First-principles data

| Formula | Space group | Case | Theory | Remark | Defect formation energy [eV] |
|---|---|---|---|---|---|
| WSTe | P-6m2 | neutral tungsten-site vacancy (next to 6 Te), 36-atom cell, from the pure elements | r2SCAN meta-GGA | doubtful: it includes the strain energy of another functional's geometry | 2.35 |